{"formula": "ZnAgHf", "sg": "P-62m", "case": "neutral silver monovacancy (next to 2 Ag, 3 Hf and 6 Zn), 27-atom cell, chemical potentials of the pure elements", "xc": "r²SCAN+SOC", "remark": "doubtful: it includes the strain energy of another functional's geometry", "formation energy [eV]": 0.94}
{"formula": "Zn5Hg3SSe7", "sg": "Pm", "case": "neutral lithium at an interstitial site, 32-atom cell, chemical potentials of the pure elements", "xc": "PET-MAD-S 1.6 (machine-learned potential)", "formation energy [eV]": -1.06}
{"formula": "Ga4Co2Zr3", "sg": "P-6", "case": "neutral antisite gallium on the cobalt sublattice (next to 3 Ga and 6 Zr), 27-atom cell, chemical potentials of the pure elements", "xc": "DFT-HSE06", "remark": "doubtful: it includes the strain energy of another functional's geometry", "formation energy [eV]": -0.92}
{"formula": "SnGaHf4N2", "sg": "P-6m2", "case": "neutral antisite gallium on the hafnium sublattice (site 1 of 2), 32-atom cell, chemical potentials of the pure elements", "xc": "DFT-PBEsol", "remark": "doubtful", "formation energy [eV]": 3.36}
{"formula": "Ti2Al2BaO8", "sg": "P-3", "case": "neutral titanium monovacancy, 26-atom cell, chemical potentials of the pure elements", "xc": "r²SCAN+D3(BJ)", "formation energy [eV]": 16.77}
{"formula": "PbBi2SnO6", "sg": "R-3", "case": "neutral Sn-on-Bi antisite, 40-atom cell, from the pure elements", "xc": "SevenNet-0 (machine-learned potential)", "remark": "doubtful: the cells may differ in a second way, such as a distortion that only some of them made, so their differences needn't come from the stated change", "formation energy [eV]": -0.55}
{"formula": "In4TlI5", "sg": "R-3m", "case": "neutral indium monovacancy (site 1 of 2), 30-atom cell, chemical potentials of the pure elements", "xc": "DFT-HSE06", "remark": "doubtful: it includes the strain energy of another functional's geometry", "formation energy [eV]": 0.92}
{"formula": "BiSrBS4", "sg": "P-1", "case": "neutral strontium monovacancy, 28-atom cell, chemical potentials of the pure elements", "xc": "DFT-r2SCAN", "formation energy [eV]": 6.52}
{"formula": "SnBa2Te3", "sg": "P-3m1", "case": "neutral tin monovacancy, 24-atom cell, chemical potentials of the pure elements", "xc": "DFT-r2SCAN", "formation energy [eV]": 2.26}
{"formula": "Nb4TaCN4", "sg": "I4mm", "case": "neutral niobium monovacancy (site 1 of 4), 50-atom cell, chemical potentials of the pure elements", "xc": "r²SCAN+SOC", "remark": "doubtful: it includes the strain energy of another functional's geometry", "formation energy [eV]": 0.98}
{"formula": "VTi10Sb5", "sg": "C2", "case": "neutral antisite vanadium on the antimony sublattice (next to 10 Ti), 32-atom cell, chemical potentials of the pure elements", "xc": "DFT-PBEsol", "formation energy [eV]": 2.29}
{"formula": "CuCoNiS4", "sg": "Imma", "case": "neutral Cu vacancy, 28-atom cell, from the pure elements", "xc": "DFT (LDA)", "remark": "doubtful: it includes the strain energy of another functional's geometry", "formation energy [eV]": 1.36}
{"formula": "BaSi2", "sg": "P6/mmm", "case": "neutral S interstitial, 36-atom cell, Ba-rich", "xc": "PET-OMat-S (machine-learned potential)", "formation energy [eV]": 0.86}
{"formula": "In2GaAl2As5", "sg": "Imm2", "case": "neutral Li interstitial, 30-atom cell, from the pure elements", "xc": "DFT-PBEsol", "remark": "doubtful", "formation energy [eV]": 0.03}
{"formula": "Zn2HgBeTe4", "sg": "I-4", "case": "neutral copper at an interstitial site, 32-atom cell, chemical potentials of the pure elements", "xc": "PET-OMat-S+D3(BJ) (machine-learned potential)", "formation energy [eV]": 1.54}
{"formula": "SnAg4Au4", "sg": "I4/mmm", "case": "neutral silver monovacancy, 27-atom cell, chemical potentials of the pure elements", "xc": "DFT-r2SCAN", "formation energy [eV]": 0.63}